Simulation summary

InAu6Zr [C2/m, no. 12]
functional: DFT-r2SCAN
magnitude of C_Q(In): 118 MHz
frequency of the uppermost In NQR line: 19.6 MHz

Zn2AuAg [Fm-3m, no. 225]
functional: DFT-r2SCAN
reflectivity for light of wavelength 450 nm: 55 %
reflectivity for light of wavelength 550 nm: 50 %
reflectivity for light of wavelength 633 nm: 93 %
reflectivity for light of wavelength 650 nm: 94 %